First-principles data

Within GGA-PBEsol, Al$_{5}$Cu (P-3m1) (-3% uniaxial deformation along [0001]) is found to have a wavenumber of the lowest-lying optical phonon at the Brillouin zone centre (negative if imaginary) of 30.06 cm^-1.

Within MACE-MPA-0 (machine-learned potential), Pt$_{3}$Ir$_{3}$Ta$_{2}$B$_{2}$ (P4mm) is found to have a wavenumber of the lowest-lying optical phonon at the Brillouin zone centre (negative if imaginary) of -55.12 cm^-1.

NbVCSi (R3m) was studied in PET-MAD-S 1.6 (machine-learned potential), where its wavenumber of the lowest-lying optical phonon at the Brillouin zone centre (negative if imaginary) equals 189.0 cm^-1.

Within GGA-PBEsol, Al$_{2}$YSc$_{3}$N$_{6}$ (C2/m) is found to have a wavenumber of the lowest-lying optical phonon at the Brillouin zone centre (negative if imaginary) of -193.8 cm^-1.

ordered InSe$_{0.75}$S$_{0.25}$ (P3m1) was studied in PET-MAD-S 1.6+D3(BJ) (machine-learned potential), where its wavenumber of the lowest-lying optical phonon at the Brillouin zone centre (negative if imaginary) equals 19.34 cm^-1.

ordered Si$_{0.375}$Ge$_{0.625}$ (P-43m) ((001) biaxial strain, ε = +1%) was studied in CHGNet 0.3.0 (machine-learned potential), where its wavenumber of the lowest-lying optical phonon at the Brillouin zone centre (negative if imaginary) equals 29.40 cm^-1.

Within GGA-PBEsol, GeSi$_{2}$ (Imm2) ((001) biaxial strain, ε = -0.8%) is found to have a wavenumber of the lowest-lying optical phonon at the Brillouin zone centre (negative if imaginary) of 96.70 cm^-1.

Within GGA-PBEsol, SnPdSb$_{2}$ (R3m) is found to have a wavenumber of the lowest-lying optical phonon at the Brillouin zone centre (negative if imaginary) of 28.27 cm^-1.

Within GGA-PBE, delafossite CuInO2 (R-3m) (+1.5% biaxial strain in the (0001) plane) is found to have a wavenumber of the lowest-lying optical phonon at the Brillouin zone centre (negative if imaginary) of 121.5 cm^-1.

Cu$_{3}$PS$_{2}$Se$_{2}$ (C2) was studied in PET-OMat-S (machine-learned potential), where its wavenumber of the lowest-lying optical phonon at the Brillouin zone centre (negative if imaginary) equals 64.06 cm^-1.

zinc-blende ZnO ((111) biaxial strain, ε = +1.5%) was studied in PET-OMat-S (machine-learned potential), where its wavenumber of the lowest-lying optical phonon at the Brillouin zone centre (negative if imaginary) equals 346.6 cm^-1.

ordered Cd$_{0.5}$Zn$_{0.5}$Se$_{0.5}$Te$_{0.5}$ (Pmm2) ((100) biaxial strain, ε = -0.8%) was studied in BLYP+D3, where its wavenumber of the lowest-lying optical phonon at the Brillouin zone centre (negative if imaginary) equals 42.00 cm^-1.

Within LDA, In2GaAsSb2 (P3m1) (at 6 GPa) is found to have a wavenumber of the lowest-lying optical phonon at the Brillouin zone centre (negative if imaginary) of 24.83 cm^-1.

Within r2SCAN+D3(BJ), AlRu$_{2}$Ti (P4/mmm) (+3% uniaxial deformation along [001]) is found to have a wavenumber of the lowest-lying optical phonon at the Brillouin zone centre (negative if imaginary) of 159.0 cm^-1.

ordered AlSe$_{0.75}$S$_{0.25}$ (P3m1) ((0001) biaxial strain, ε = +3%) was studied in PBE+D3(BJ), where its wavenumber of the lowest-lying optical phonon at the Brillouin zone centre (negative if imaginary) equals 25.69 cm^-1 and its one-third of the trace of the high-frequency dielectric tensor equals 6.497.

wurtzite CdS (P63mc) was studied in r2SCAN+D4, where its wavenumber of the lowest-lying optical phonon at the Brillouin zone centre (negative if imaginary) equals 41.20 cm^-1, its one-third of the trace of the high-frequency dielectric tensor equals 5.393 and its orientationally averaged refractive index in the long-wavelength limit equals 2.322. In experiments on it, the electronic permittivity is 5.3 (hexagonal, 298 K) and the refractive index is 2.5 (visible spectrum).

Mo$_{2}$NbTi (C2/m) (+1.5% shear deformation between [001] and [010]) was studied in PET-OMat-S (machine-learned potential), where its wavenumber of the lowest-lying optical phonon at the Brillouin zone centre (negative if imaginary) equals 151.2 cm^-1.

Within PET-OMAD-S (machine-learned potential), Ag$_{2}$Ge$_{2}$O$_{3}$ (R-3m) is found to have a wavenumber of the lowest-lying optical phonon at the Brillouin zone centre (negative if imaginary) of -144.1 cm^-1.

Within GFN1-xTB (tight binding), SnSi$_{5}$ (Imm2) ((001) biaxial strain, ε = -3%) is found to have a wavenumber of the lowest-lying optical phonon at the Brillouin zone centre (negative if imaginary) of 68.04 cm^-1.

BaPbZr2O6 (Pmm2) was studied in MACE-MPA-0 (machine-learned potential), where its wavenumber of the lowest-lying optical phonon at the Brillouin zone centre (negative if imaginary) equals 41.11 cm^-1.

Within rSCAN, wurtzite Si$_{0.5}$Ge$_{0.5}$ (P6$_{3}$mc) ((0001) biaxial strain, ε = +3%) is found to have a wavenumber of the lowest-lying optical phonon at the Brillouin zone centre (negative if imaginary) of 75.26 cm^-1.

A two-dimensional crystal of ordered In$_{0.5}$Ga$_{0.5}$Te was studied in PBE+D3, where its wavenumber of the lowest-lying optical phonon at the Brillouin zone centre (negative if imaginary) equals 37.34 cm^-1.

TiNbGe$_{2}$Si$_{2}$ (F222) was studied in GGA-PBE, where its wavenumber of the lowest-lying optical phonon at the Brillouin zone centre (negative if imaginary) equals 121.2 cm^-1.

Within MACE-MPA-0 (machine-learned potential), Ge$_{11}$C (P3m1) is found to have a wavenumber of the lowest-lying optical phonon at the Brillouin zone centre (negative if imaginary) of 37.37 cm^-1.